[r²SCAN] glassy Ga2O3, Ga atom (bonded to 4 O at 1.81 to 1.87 Å), defect-free, melt-quenched sample 8 (remark: such values missed their lab check; a learned potential made the glass): ⁷¹Ga QCC (C_Q) = 15.7 MHz, quadrupolar asymmetry parameter η_Q = 0.37